Formula; Symmetry; Case; Functional; Remark; Valence band maximum below the vacuum level [eV]
orthorhombic PtSnSe; Pca2_1, No. 29; (100) slab, 6.3 Å slab; optB88-vdW; -; 4.63
Mg6S5Se; C2/m; (010) surface, 11.1 Å film; SCAN+rVV10; -; 5.27
trigonal SrBeSbH; P3m1, No. 156; (11-20) slab, 4.2 Å slab; PBEsol; -; 4.37
Pb2SSe; I41/amd; (110) surface, 8.5 Å film; r2SCAN; -; 4.77
Ca2Ta2O7; C2/m; (110) surface, 16.3 Å film; MS2; -; 6.62
trigonal SbTeBr; P3m1, No. 156; isolated sheet, N = 2 layers; HSE06+D3(BJ); doubtful; 6.70
trigonal NaIrS2; P-3m1, No. 164; (11-20) slab, 9.1 Å slab; r2SCAN; -; 4.61
ScOCl; -; I substituting for Cl in a sheet, 1 in 8; rSCAN; doubtful; 7.45
CaAlSiH; P3m1; (11-20) surface, 6.2 Å film; HSE12; -; 4.61
rhombohedral TaSe2H; R3m, No. 160; isolated sheet, N = 3 layers; mBEEF; doubtful; 6.07
double perovskite Cs2AgAuCl6; I4/mmm, No. 139; (100) slab, 14.4 Å slab; HISS+SOC; -; 7.39
orthorhombic CsTl4I5; Immm, No. 71; (010) slab, 10.6 Å slab; HSE06; -; 5.65